DFT results

transition-state theory on ωB97M-V//r2SCAN+rVV10 with a CCSD(T) cluster correction gives the reaction O-SiHMe(OEt)* + H2O → O-SiHMe(OH)* + EtOH (co-reactant's ligand exchange; following O-H* + SiHMe(OEt)2 → O-SiHMe(OEt)* + EtOH; the grafted Si is bonded to one O of the surface) on a-SiO2 with 4.1 OH/nm² (lateral cell area of 1.45 nm²) (remark: r2SCAN+rVV10 missed its lab check on barriers; one patch of a glass that a learned potential made) a common logarithm of the rate constant in s⁻¹ for the adsorbed reactant to cross the barrier at 300 °C of 2.4 and a common logarithm of the rate constant in s⁻¹ for the adsorbed reactant to cross the barrier at 400 °C of 3.6.
transition-state theory on r2SCAN+rVV10 gives the etch step (*Si)SiCl3 → *SiCl + SiCl2(g) (SiCl2 leaving; once the site has reacted with 2 Cl2) on Si0.5Ge0.5(100)(2×1) with one Cl per dimer atom (A = 1.22 nm² per surface cell) (remark: this method missed its lab check on barriers; includes the strain of a crowded layer; one random arrangement of the alloy; the products lie above the transition state) a log10 of the rate coefficient for barrier crossing in s⁻¹ at 25 °C of -1.1, a log10 of the rate coefficient for barrier crossing in s⁻¹ at 250 °C of 5.1 and a log10 of the rate coefficient for barrier crossing in s⁻¹ at 600 °C of 8.4.
transition-state theory on r2SCAN+rVV10 predicts that the reaction Si3H8(g) + H* → Si2H5* + SiH4(g) (exchange with a surface group; the molecule's Si atom gives one of its own H atoms to the leaving group, and takes the surface's) at a surface Si atom at a step's edge on H-passivated Si(001)-(2×1) with nonrebonded SB step edges (lateral cell area of 4.73 nm²) (remark: not checked against measurements) has a common logarithm of the rate constant in s⁻¹ for the adsorbed reactant to cross the barrier at 800 °C of 4.5 and a common logarithm of the rate constant in s⁻¹ for the adsorbed reactant to cross the barrier at 1000 °C of 5.7.
transition-state theory on ωB97M-V//r2SCAN+rVV10 predicts that the reaction O-H* + HfCl4 → O-HfCl3* + HCl (first ligand exchange) on mixed OH- and H-terminated Ge(100)-(2×1), one of each on every dimer, OH all on one side of the dimer row (lateral cell area of 1.28 nm²) (remark: r2SCAN+rVV10 missed its lab check on barriers) has a common logarithm of the rate constant in s⁻¹ for the adsorbed reactant to cross the barrier at 100 °C of 1.2, a common logarithm of the rate constant in s⁻¹ for the adsorbed reactant to cross the barrier at 200 °C of 3.7, a common logarithm of the rate constant in s⁻¹ for the adsorbed reactant to cross the barrier at 300 °C of 5.3 and a common logarithm of the rate constant in s⁻¹ for the adsorbed reactant to cross the barrier at 400 °C of 6.5.
transition-state theory on RPBE//r2SCAN+rVV10 gives the reaction C2H5* → H* + C2H4(g) (β-hydride elimination; the group's β H atom goes to the C atom that bore the alkyl) at two neighbouring top atoms (C-C2H5 and C-H) on 4H-SiC(000-1) with H on all other sites (lateral cell area of 0.98 nm²) (remark: not checked against measurements; a lower path may exist) a log10 of the rate coefficient for crossing the barrier, in s⁻¹, at 1100 °C of 1.7, a log10 of the rate coefficient for crossing the barrier, in s⁻¹, at 1350 °C of 3.8 and a log10 of the rate coefficient for crossing the barrier, in s⁻¹, at 1600 °C of 5.3.
transition-state theory on rev-vdW-DF2//r2SCAN+rVV10 gives the reaction H* + H* → H2(g) (recombinative desorption) at the two atoms of one dimer (Ge-H and Sn-H) on Ge(001) surface with a 2×1 surface unit cell and H termination (lateral cell area of 2.56 nm²) (remark: r2SCAN+rVV10 missed its lab check on barriers; a higher saddle may lie on the way; the surface rearranged as it relaxed) a log10 of the rate coefficient for crossing the barrier, in s⁻¹, at 300 °C of 0.5, a log10 of the rate coefficient for crossing the barrier, in s⁻¹, at 400 °C of 2.4 and a log10 of the rate coefficient for crossing the barrier, in s⁻¹, at 500 °C of 3.9.
transition-state theory on rev-vdW-DF2//r2SCAN+rVV10 gives the reaction O-H* + SiH3(NSi2H6) → O-SiH3* + disilazane (first ligand exchange) on monoclinic HfO2(-111) ALD starting surface with 2.3 terminal hydroxyls and 2.3 bridging hydroxyls (OH) per nm² (lateral cell area of 1.31 nm²) (remark: r2SCAN+rVV10 missed its lab check on barriers; a more strongly bound state lies off this path; other bonds change too; the products lie above the transition state) a common logarithm of the rate constant in s⁻¹ for the adsorbed reactant to cross the barrier at 100 °C of 8.6, a common logarithm of the rate constant in s⁻¹ for the adsorbed reactant to cross the barrier at 200 °C of 9.3, a common logarithm of the rate constant in s⁻¹ for the adsorbed reactant to cross the barrier at 300 °C of 9.8 and a common logarithm of the rate constant in s⁻¹ for the adsorbed reactant to cross the barrier at 400 °C of 10.1.
transition-state theory on r2SCAN+rVV10 predicts that the reaction N-H* + SiH3(NSi2H6) → N-SiH2(NSi2H6)* + H2 (first ligand exchange) on β-Si3N4(0001) terminated with 6.0 NH2 and 6.0 NH groups per nm² (lateral cell area of 1.50 nm²) (remark: this method missed its lab check on barriers) has a common logarithm of the rate constant in s⁻¹ for the adsorbed reactant to cross the barrier at 300 °C of 1.7 and a common logarithm of the rate constant in s⁻¹ for the adsorbed reactant to cross the barrier at 400 °C of 3.0.